DFT results

Task: estimate the LAK on r²SCAN geometries result for an In atom (bonded to 6 O; to 5 O without the defect; 3.92 Å from the defect) at an O vacancy (charge +2; the missing O was bonded to 2 Ga and 1 Zn; nearest metals Ga at 1.9 Å, Zn at 1.9 Å, Ga at 2.0 Å, Zn at 3.2 Å and Zn at 3.3 Å) in amorphous InGaZnO4 (cooled at 3 K/ps) (remark: such values missed their lab check, which had only other elements; a learned potential made the glass).
Answer: quadrupole coupling C_Q of ¹¹⁵In 175 MHz